When the (100) face of Mg2Ga5 in No. 139 (outermost layer MgGa, subsurface 3 Ga) is calculated with r2SCAN, the E_vac − EF is 3.5 eV.
When the (111) face of Sr2Ir5B4 in No. 69 (outermost layer Sr, subsurface B) is calculated with r2SCAN, the E_vac − EF is 2.7 eV.
When the (010) face of La2CP in No. 1 (outermost layer P, subsurface La) is calculated with r2SCAN, the E_vac − EF is 3.0 eV.
When the (110) surface of MnGa12 in Im-3m (ending in half a plane of Ga over 4 Ga) is calculated with r2SCAN, the E_vac − EF is 4.1 eV.
We ran r2SCAN on the (001) face of Ni5Pt3 in No. 65 (outermost layer Ni3Pt, subsurface Ni2Pt2) and found that its E_vac − EF is 5.1 eV.
When the (111) surface of NbH in Cccm (ending in H over 2 Nb) is calculated with r2SCAN, the E_vac − EF is 4.2 eV.
Measurements on NbN (Fm-3m) find a work function of 4.72 eV (MOCVD film, few at.% C and O). When the (331) face of delta-NbN (outermost layer half a layer of Nb, subsurface N) is calculated with r2SCAN, the E_vac − EF is 3.8 eV.
We ran r2SCAN on the (100) face of Co3Ga2Al in No. 123 (outermost layer Ga2Al, subsurface 3 Co) and found that its E_vac − EF is 3.9 eV.
We ran r2SCAN on the (001) face of LaAu3Ge in No. 8 (outermost layer half a layer of Au, subsurface 2 Au) and found that its E_vac − EF is 4.8 eV.
We ran r2SCAN on the (110) surface of ScTi2N in Cmmm (ending in half a plane of Sc over Ti) and found that its E_vac − EF is 3.6 eV.
We ran r2SCAN on the (100) face of YRh3C in No. 221 (outermost layer YRh, subsurface Rh2C) and found that its E_vac − EF is 3.6 eV.
We ran r2SCAN+rVV10 on the (10-11) face of La3TiSb5 in No. 193 (outermost layer half a layer of TiSb2, subsurface La) and found that its E_vac − EF is 4.1 eV.
We ran r2SCAN on the (021) face of Y2Ni3Si5 in No. 72 (outermost layer Y2Ni3Si5, subsurface Y2Ni3Si5) and found that its E_vac − EF is 4.2 eV.
We ran r2SCAN on the (11-21) face of CrSi2-type WAl2 (outermost layer WAl2, subsurface WAl2 and WAl2) and found that its E_vac − EF is 4.6 eV.
We ran r2SCAN on the (101) face of ZrSnTe in No. 129 (outermost layer Te, subsurface Sn) and found that its E_vac − EF is 4.7 eV.
When the (101) face of LiPd2Tl in No. 139 (outermost layer Pd, subsurface Tl) is calculated with r2SCAN, the E_vac − EF is 4.4 eV.
When the (10-12) face of SmCuSn in No. 186 (outermost layer half a layer of Cu, subsurface Sn and 2 Sm) is calculated with r2SCAN, the E_vac − EF is 3.4 eV.
We ran r2SCAN on the (110) face of L12 ScIr3 in No. 221 (outermost layer half a layer of Ir, subsurface ScIr) and found that its E_vac − EF is 4.4 eV.
We ran r2SCAN on the (111) face of FeN in No. 216 (outermost layer N, subsurface Fe) and found that its E_vac − EF is 6.0 eV.
We ran r2SCAN+rVV10 on the (001) face of SrPdPtBi2 in No. 11 (outermost layer Pd, subsurface Bi) and found that its E_vac − EF is 4.4 eV.
When the (100) surface of UMn2 in Fd-3m (ending in half a plane of U over 2 Mn) is calculated with r2SCAN, the E_vac − EF is 3.5 eV.
When the (0001) face of HfZrSbP in No. 186 (outermost layer Sb, subsurface Hf) is calculated with r2SCAN, the E_vac − EF is 5.3 eV.
When the (100) face of CaMnBi2 in No. 129 (outermost layer CaMnBi2, subsurface CaMnBi2) is calculated with r2SCAN+rVV10, the E_vac − EF is 3.9 eV.
When the (101) face of YZn12 in No. 139 (outermost layer Zn, subsurface YZn4) is calculated with r2SCAN, the E_vac − EF is 4.0 eV.
We ran r2SCAN+rVV10 on the (001) surface of Ba14Cu2In4N7 in P2/m (ending in half a plane of In over 2 Ba) and found that its E_vac − EF is 2.7 eV.
We ran r2SCAN on the (10-10) surface of LiSmGe in P-62m (ending in LiSmGe over Li) and found that its E_vac − EF is 2.7 eV.
When the (10-10) surface of NbGe2 in P6222 (ending in half a plane of Ge over Nb) is calculated with r2SCAN, the E_vac − EF is 4.4 eV.
When the (100) face of La2AuGaAl6 in No. 99 (outermost layer LaGaAl3, subsurface LaAuAl3) is calculated with r2SCAN, the E_vac − EF is 3.9 eV.
When the (131) face of SrMg4Ga2 in No. 65 (outermost layer Ga, subsurface 2 Mg) is calculated with r2SCAN, the E_vac − EF is 3.7 eV.
We ran r2SCAN on the (10-10) face of Ni3N in No. 182 (outermost layer Ni2N, subsurface 2 Ni) and found that its E_vac − EF is 4.9 eV.
We ran r2SCAN on the (001) face of Ba3Al2SnSi in No. 44 (outermost layer Ba, subsurface Sn) and found that its E_vac − EF is 1.7 eV.
When the (001) face of Sr3Ag4Sb4 in No. 71 (outermost layer half a layer of Sr, subsurface SrSb2) is calculated with r2SCAN+rVV10, the E_vac − EF is 2.2 eV.